bare Mo(110), Cl atom (in Cl3OW; bonded to W, and to 3 Mo of the surface) of reacted WOCl4 (split into Cl3OW (on Mo) and Cl (on Mo)), coverage 0.89 per nm²
functional: r2SCAN on r2SCAN+rVV10 geometries
remark: other products may be lower
ground-state Bader charge of Cl: -0.63 e
Bader charge of Cl with the core hole (hole charge included): -0.12 e
core-hole-induced increase in the adsorbate's Bader electron count (overestimates CT): 0.62

hydroxylated monoclinic HfO2(-111) surface (2.3 terminal OH/nm², 2.3 bridging OH/nm²), Cl atom (bonded to Sn; one of 2 alike) of intact adsorbed SnCl4, coverage = 0.76/nm2
functional: r2SCAN on r2SCAN+rVV10 geometries
remark: a bond of the surface opens
ground-state Bader charge of Cl: -0.61 e
Bader charge of Cl with the core hole (hole charge included): 0.05 e
core-hole-induced increase in the adsorbate's Bader electron count (overestimates CT): 0.18
initial-state Cl 2p3/2 CLS range over like atoms (max − min): 0.20 eV

0.25 ML O(fcc)/Ir(111)-(2×2), Cl atom (bonded to S; one of 2 alike) of intact adsorbed SOCl2, coverage = 0.98/nm2
functional: r2SCAN on r2SCAN+rVV10 geometries
remark: at best metastable, as a reacted form is lower
ground-state Bader charge of Cl: -0.24 e
Bader charge of Cl with the core hole (hole charge included): 0.12 e
core-hole-induced increase in the adsorbate's Bader electron count (overestimates CT): 0.77

added chlorine atom in amorphous TiSi, single model, ground-state site, Ti neighbours (2.40, 2.43, 2.44, 2.51, 2.70 Å)
functional: DFT-r2SCAN
remark: a most stable site has a host atom moved to another place, and a lower one may have been missed; a learned potential made the glass
atoms-in-molecules (AIM) net charge on the Cl atom: -0.90 e
approx. partial volume V_Cl: 17.4 Å³
maximum host-atom displacement d_max (found for silicon): 1.95 Å

Ti2CN in I41/amd, #141, Cl_i, another low site, Cl takes a site of N and pushes that atom out, Cl next to 6 Ti and 7 C and 4 N, one N atom moved from its own site to a site of C, host C displaced off the lattice sites, 0.03 Å from the nearest ideal N site
functional: DFT-r2SCAN
QTAIM atomic charge q(Cl): -0.84 e
QTAIM atomic basin volume of Cl: 15.2 Å³

α-cristobalite SiO2(101) with 4.9 single silanols per nm², Cl atom (in C6H18ClSb2Si2; bonded to Sb) of the adsorbed product of the step O-SbCl2* + Sb(SiMe3)3 → O-SbCl(Sb(SiMe3)2)* + SiMe3Cl (earlier: SbCl3 binds at O-H and loses Cl as HCl), coverage 0.61 per nm²
functional: r2SCAN on r2SCAN+rVV10 geometries
remark: the product may have lower forms
ground-state Bader charge of Cl: -0.62 e

TaN (tantalum mononitride) in P-6m2, #187, (10-10) cleavage with Cl replacing N atoms at the fracture plane, WC-type structure, 2.95 Cl per nm² or 1 per 4 primitive cells of the plane, neutral cell, cut between atomic planes 1.70 Å apart, with N outermost on one side and Ta on the other, with Cl on the relaxed surface after cleaving, on the side cut with N outermost
functional: DFT-r2SCAN
remark: r2SCAN probably overstates the clean faces' magnetism
QTAIM atomic charge q(Cl): -0.67 e
minimum Cl-Ta distance: 2.608 Å
height of chlorine relative to the outermost substrate atom: 0.83 Å

added chlorine atom in amorphous Ta4N5, most stable site in one supercell, with Ta atoms at 2.41, 2.74, 2.81 and 2.99 Å
functional: DFT-r2SCAN
remark: a most stable site has a host atom moved to another place, and a lower one may have been missed; a learned potential made the glass
atoms-in-molecules (AIM) net charge on the Cl atom: -0.71 e
approx. partial volume V_Cl: 10.5 Å³
maximum host-atom displacement d_max (found for tantalum): 4.52 Å